DFT results

r2SCAN with a full core hole predicts that an O atom (of a hydroxyl; neighbours Ga at 1.87 Å (which has 4 O), In at 2.19 Å (6 O), In at 2.60 Å (5 O); H at 0.993 Å; 0.99 Å from the defect) at interstitial H (charge +1; as a hydroxyl; nearest metals Ga at 2.3 Å, Ga at 2.6 Å, In at 2.7 Å, Ga at 2.9 Å and Ga at 3.1 Å) in amorphous InGaZnO4 of low density (4.75 g/cm³) (remark: such values missed their lab check; a learned potential made the glass; includes a lasting rearrangement of the glass) has a defect-induced shift of the same atom's O K-edge onset of 1.56 eV and a shift in the center of gravity of the O K-edge absorption relative to the same atom without the defect of 1.07 eV.
r2SCAN with a full core hole gives an O atom (neighbours Zn at 1.87 Å (which has 4 O), Ga at 1.90 Å (3 O), In at 2.04 Å (5 O); 3.27 Å from the defect) at an O vacancy (charge 0; the missing O was bonded to 2 Ga and 1 Zn; nearest metals Zn at 1.6 Å, Ga at 1.7 Å, Ga at 2.3 Å, Ga at 2.8 Å and Zn at 3.7 Å) in In-Ga-Zn oxide (amorphous, 1:2:1 metal atomic ratio) (remark: such values missed their lab check; a learned potential made the glass) a defect-induced shift of the same atom's O K-edge onset of -0.19 eV and a shift in the center of gravity of the O K-edge absorption relative to the same atom without the defect of 0.20 eV.
r2SCAN with half a core hole gives an O atom (neighbours Zn at 2.06 Å (which has 3 O), In at 2.12 Å (5 O), In at 2.17 Å (5 O), In at 2.33 Å (6 O); 2.72 Å from the defect) at an O vacancy (charge 0; the missing O was bonded to 1 In and 3 Zn; nearest metals Zn at 1.6 Å, Zn at 1.8 Å, Zn at 1.8 Å, In at 2.6 Å and Zn at 3.1 Å) in amorphous InZnO_x (In/Zn = 1/3) (remark: such values missed their lab check; a learned potential made the glass) a defect-induced shift of the same atom's O K-edge onset of -0.41 eV and a shift in the center of gravity of the O K-edge absorption relative to the same atom without the defect of -0.12 eV.
LAK with a full core hole on r2SCAN geometries predicts that an O atom (of a hydroxyl; neighbours Ga at 1.91 Å (which has 5 O), In at 2.37 Å (6 O); H at 0.974 Å; 0.97 Å from the defect) at interstitial H (charge +1; as a hydroxyl; nearest metals Ga at 2.3 Å, Ga at 2.6 Å, In at 2.6 Å, In at 3.0 Å and Ga at 3.0 Å) in amorphous In-Ga-Zn oxide (In:Ga:Zn = 2:3:1) (remark: such values missed their lab check; a learned potential made the glass) has a defect-induced shift of the same atom's O K-edge onset of 1.84 eV and a shift in the center of gravity of the O K-edge absorption relative to the same atom without the defect of 0.76 eV.
r2SCAN with a full core hole gives an O atom (neighbours Ga at 1.80 Å (which has 4 O), Ga at 1.89 Å (3 O), Zn at 1.94 Å (4 O); 3.0 Å from the defect) at an O vacancy (charge 0; the missing O was bonded to 1 In, 1 Ga and 1 Zn; nearest metals Zn at 1.5 Å, Ga at 1.7 Å, In at 2.5 Å, In at 3.1 Å and Ga at 3.4 Å) in amorphous In-Ga-Zn oxide (In:Ga:Zn = 3:2:1) (remark: such values missed their lab check; a learned potential made the glass) a defect-induced shift of the same atom's O K-edge onset of -0.46 eV and a shift in the center of gravity of the O K-edge absorption relative to the same atom without the defect of 0.08 eV.
r2SCAN with half a core hole predicts that an O atom (neighbours Ga at 1.84 Å (which has 4 O), Zn at 1.84 Å (3 O), Ga at 1.87 Å (4 O); 3.2 Å from the defect) at an O vacancy (charge +2; the missing O was bonded to 2 Ga and 1 Zn; nearest metals Ga at 1.8 Å, Zn at 1.9 Å, Ga at 2.7 Å, In at 3.1 Å and Zn at 3.1 Å) in In-Ga-Zn oxide (amorphous, 1:3:6 metal atomic ratio) (remark: such values missed their lab check; a learned potential made the glass) has a defect-induced shift of the same atom's O K-edge onset of -0.17 eV and a shift in the center of gravity of the O K-edge absorption relative to the same atom without the defect of 0.12 eV.
LAK with a full core hole on r2SCAN geometries predicts that an O atom (neighbours Ga at 1.89 Å (which has 4 O), Zn at 1.97 Å (3 O), Zn at 2.06 Å (4 O), Zn at 2.28 Å (5 O); 2.22 Å from the defect) at an O vacancy (charge +2; the missing O was bonded to 4 Zn; nearest metals Zn at 2.1 Å, Zn at 2.4 Å, Zn at 2.6 Å, Zn at 3.0 Å and Ga at 3.2 Å) in amorphous Ga-Zn oxide (Ga:Zn = 1:5) (remark: such values missed their lab check; a learned potential made the glass; includes a lasting rearrangement of the glass) has a defect-induced shift of the same atom's O K-edge onset of -0.24 eV and a shift in the center of gravity of the O K-edge absorption relative to the same atom without the defect of -0.29 eV.
r2SCAN with half a core hole predicts that an O atom (neighbours Zn at 1.94 Å (which has 4 O), Ga at 2.01 Å (5 O), Zn at 2.12 Å (4 O), In at 2.33 Å (6 O); 3.14 Å from the defect) at an O vacancy (charge +2; the missing O was bonded to 2 Ga and 2 Zn; nearest metals Ga at 1.9 Å, Zn at 2.4 Å, Ga at 2.4 Å, Zn at 2.5 Å and Zn at 3.6 Å) in In-Ga-Zn oxide (amorphous, 2:1:3 metal atomic ratio) (remark: such values missed their lab check; a learned potential made the glass; includes a lasting rearrangement of the glass) has a defect-induced shift of the same atom's O K-edge onset of 0.00 eV and a shift in the center of gravity of the O K-edge absorption relative to the same atom without the defect of -0.36 eV.
r2SCAN with half a core hole predicts that an O atom (neighbours Zn at 1.96 Å (which has 4 O), Zn at 2.09 Å (4 O), Zn at 2.10 Å (4 O), In at 2.21 Å (5 O); 3.03 Å from the defect) at an O vacancy (charge +2; the missing O was bonded to 4 Zn; nearest metals Zn at 2.0 Å, Zn at 2.4 Å, Zn at 2.8 Å, Zn at 2.8 Å and Zn at 3.1 Å) in amorphous InZnO_x (In/Zn = 1/2) (remark: such values missed their lab check; a learned potential made the glass; includes a lasting rearrangement of the glass) has a defect-induced shift of the same atom's O K-edge onset of 0.28 eV and a shift in the center of gravity of the O K-edge absorption relative to the same atom without the defect of -0.15 eV.
r2SCAN with half a core hole predicts that an O atom (neighbours In at 2.04 Å (which has 4 O), In at 2.10 Å (5 O), In at 2.34 Å (5 O), In at 2.47 Å (6 O); 2.39 Å from the defect) at an O vacancy (charge +2; the missing O was bonded to 3 In and 1 Zn; nearest metals In at 2.3 Å, In at 2.3 Å, In at 2.6 Å, Zn at 2.7 Å and In at 3.3 Å) in amorphous InZnO_x (In/Zn = 2/1) (remark: such values missed their lab check; a learned potential made the glass; includes a lasting rearrangement of the glass) has a defect-induced shift of the same atom's O K-edge onset of -0.20 eV and a shift in the center of gravity of the O K-edge absorption relative to the same atom without the defect of -0.34 eV.
r2SCAN with a full core hole gives an O atom (of a hydroxyl; neighbours Ga at 1.87 Å (which has 4 O), Ga at 1.98 Å (5 O); H at 0.967 Å; 0.97 Å from the defect) at interstitial H (charge +1; as a hydroxyl; nearest metals Ga at 2.4 Å, Ga at 2.4 Å, Ga at 2.8 Å, Ga at 3.0 Å and Ga at 3.3 Å) in glassy Ga2O3 (remark: such values missed their lab check; a learned potential made the glass) a defect-induced shift of the same atom's O K-edge onset of 2.32 eV and a shift in the center of gravity of the O K-edge absorption relative to the same atom without the defect of 0.92 eV.
r2SCAN with half a core hole gives an O atom (neighbours Ga at 1.84 Å (which has 4 O), Ga at 1.88 Å (3 O), In at 2.17 Å (6 O); 2.49 Å from the defect) at an O vacancy (charge 0; the missing O was bonded to 1 In and 2 Ga; nearest metals Ga at 1.5 Å, In at 1.6 Å, Ga at 2.6 Å, Ga at 3.3 Å and In at 3.4 Å) in amorphous InGaO_x (In/Ga = 1/1) (remark: such values missed their lab check; a learned potential made the glass) a defect-induced shift of the same atom's O K-edge onset of -0.34 eV and a shift in the center of gravity of the O K-edge absorption relative to the same atom without the defect of -0.30 eV.
LAK with a full core hole on r2SCAN geometries gives an O atom (neighbours Zn at 2.00 Å (which has 4 O), In at 2.11 Å (5 O), In at 2.19 Å (6 O), In at 2.41 Å (5 O); 3.24 Å from the defect) at an O vacancy (charge 0; the missing O was bonded to 3 In; nearest metals In at 1.7 Å, In at 1.8 Å, In at 2.1 Å, In at 3.5 Å and In at 3.8 Å) in amorphous InZnO_x (In/Zn = 5/1) (remark: such values missed their lab check; a learned potential made the glass; it may ionize in a larger cell) a defect-induced shift of the same atom's O K-edge onset of 0.06 eV and a shift in the center of gravity of the O K-edge absorption relative to the same atom without the defect of 0.04 eV.
r2SCAN with a full core hole predicts that the O atom (of those within 4 Å) whose 1s level changes most at an O vacancy (charge 0) in In-Ga-Zn oxide (amorphous, 5:1:3 metal atomic ratio) (remark: such values missed their lab check; a learned potential made the glass; some sites may ionize in a larger cell; some sites aren't minima in HSE06) has a shift in the O K-edge absorption threshold from that of the same atom with no defect, average of 21 sites of -0.35 eV, a minimum signed shift among 21 sites of the O K-edge NEXAFS onset from that of the same atom in the defect-free cell of -1.09 eV, a shift of the O K-edge absorption threshold with respect to the same atom in the absence of the defect, maximum across 21 sites of 0.17 eV, a 1σ width of the distribution of O K-edge absorption onset shifts over 21 sites of 0.29 eV, a chemical shift of the O K-edge NEXAFS onset from the same atom's defect-free value, mean across the 6 sites with 2 In and 1 Ga in the first coordination shell of -0.21 eV and a chemical shift of the O K-edge NEXAFS onset from the same atom's defect-free value, mean across the 5 sites with 3 In and 1 Zn in the first coordination shell of -0.44 eV.
LAK with a full core hole on r2SCAN geometries predicts that an O atom (neighbours Ga at 1.84 Å (which has 4 O), Ga at 1.88 Å (3 O), Zn at 1.94 Å (4 O); 2.94 Å from the defect) at an O vacancy (charge 0; the missing O was bonded to 3 Ga; nearest metals Ga at 1.4 Å, Ga at 1.9 Å, Ga at 2.7 Å, Zn at 3.2 Å and Ga at 3.5 Å) in amorphous GaZnO_x (Ga/Zn = 2/1) (remark: such values missed their lab check; a learned potential made the glass) has a defect-induced shift of the same atom's O K-edge onset of -0.40 eV and a shift in the center of gravity of the O K-edge absorption relative to the same atom without the defect of 0.06 eV.
r2SCAN with a full core hole predicts that an O atom (of a hydroxyl; neighbours Ga at 1.85 Å (which has 4 O), Ga at 1.88 Å (4 O); H at 1.028 Å; 1.03 Å from the defect) at interstitial H (charge +1; as a hydroxyl; nearest metals Ga at 2.4 Å, Ga at 2.5 Å, Ga at 2.5 Å, Zn at 2.6 Å and Zn at 2.7 Å) in amorphous GaZnO_x (Ga/Zn = 1/1) (remark: such values missed their lab check; a learned potential made the glass) has a defect-induced shift of the same atom's O K-edge onset of 2.56 eV and a shift in the center of gravity of the O K-edge absorption relative to the same atom without the defect of 1.43 eV.
r2SCAN with half a core hole predicts that an O atom (of a hydroxyl; neighbours In at 2.16 Å (which has 6 O), In at 2.23 Å (5 O), In at 2.51 Å (6 O); H at 0.988 Å; 0.99 Å from the defect) at interstitial H (charge +1; as a hydroxyl; nearest metals Ga at 2.6 Å, In at 2.6 Å, In at 2.8 Å, In at 3.0 Å and In at 3.3 Å) in In-Ga-Zn oxide (amorphous, 4:1:1 metal atomic ratio) (remark: such values missed their lab check; a learned potential made the glass; the structure isn't a minimum in HSE06; includes a lasting rearrangement of the glass) has a defect-induced shift of the same atom's O K-edge onset of 1.04 eV and a shift in the center of gravity of the O K-edge absorption relative to the same atom without the defect of 1.29 eV.
LAK with a full core hole on r2SCAN geometries gives a hydroxyl's O at interstitial H (charge +1) in amorphous GaZnO_x (Ga/Zn = 5/1) (remark: such values missed their lab check; a learned potential made the glass; some sites include a lasting rearrangement of the glass) an average defect-induced shift in the absorption onset of the O K edge, same atom with and without the defect, for the 24 absorbing sites bonded to 2 Ga of 1.94 eV, a chemical shift of the O K-edge NEXAFS onset from the same atom's defect-free value, mean across the 3 sites with 2 Ga and 1 Zn in the first coordination shell of 1.48 eV, a chemical shift of the O K-edge NEXAFS onset from the same atom's defect-free value, mean across the 4 sites with 1 Ga and 1 Zn in the first coordination shell of 1.70 eV, a first-moment (centroid) shift ΔE of the O K-edge absorption versus the same atom in the defect-free host, mean for 33 sites of 1.00 eV, a shift in the centre of gravity of the O K-edge absorption with respect to the same atom in the absence of the defect, minimum across 33 sites of 0.37 eV and an O K-edge XANES centroid shift vs. the same atom without the defect (max of 33 sites) of 1.83 eV.
r2SCAN with half a core hole gives an O atom (neighbours Ga at 1.86 Å (which has 4 O), In at 2.13 Å (4 O), In at 2.19 Å (5 O); 1.49 Å from the defect) at an O vacancy (charge +2; the missing O was bonded to 2 In and 1 Ga; nearest metals Ga at 1.8 Å, In at 2.4 Å, In at 2.6 Å, Zn at 3.2 Å and In at 3.5 Å) in In-Ga-Zn oxide (amorphous, 5:1:6 metal atomic ratio) (remark: such values missed their lab check; a learned potential made the glass) a defect-induced shift of the same atom's O K-edge onset of 0.35 eV and a shift in the center of gravity of the O K-edge absorption relative to the same atom without the defect of -0.34 eV.
LAK with a full core hole on r2SCAN geometries gives an O atom (of a hydroxyl; neighbours In at 2.08 Å (which has 6 O), In at 2.29 Å (6 O), In at 2.51 Å (7 O); H at 0.982 Å; 0.98 Å from the defect) at interstitial H (charge +1; as a hydroxyl; nearest metals Zn at 2.5 Å, In at 2.5 Å, Ga at 2.7 Å, In at 2.7 Å and In at 2.9 Å) in In-Ga-Zn oxide (amorphous, 2:1:1 metal atomic ratio) (remark: such values missed their lab check; a learned potential made the glass; includes a lasting rearrangement of the glass) a defect-induced shift of the same atom's O K-edge onset of 1.99 eV and a shift in the center of gravity of the O K-edge absorption relative to the same atom without the defect of 0.86 eV.
r2SCAN with a full core hole predicts that an O atom (neighbours Zn at 1.91 Å (which has 4 O), Zn at 1.94 Å (4 O), In at 2.01 Å (5 O); 3.25 Å from the defect) at an O vacancy (charge +2; the missing O was bonded to 1 In, 1 Ga and 1 Zn; nearest metals Zn at 2.2 Å, In at 2.2 Å, Ga at 2.3 Å, Zn at 3.3 Å and In at 3.4 Å) in In-Ga-Zn oxide (amorphous, 4:2:3 metal atomic ratio) (remark: such values missed their lab check; a learned potential made the glass) has a defect-induced shift of the same atom's O K-edge onset of -1.61 eV and a shift in the center of gravity of the O K-edge absorption relative to the same atom without the defect of 0.00 eV.